Simulation summary

DFT-r2SCAN gives S segregated at the Σ5 (210)[001] symmetric tilt grain boundary in fcc Ir (on the most open Ir site of the GB, 1 solute/0.83 nm²) (remark: this method missed its lab check) a segregation energy from a substitutional site in bulk Ir (negative if bound) of -1.46 eV.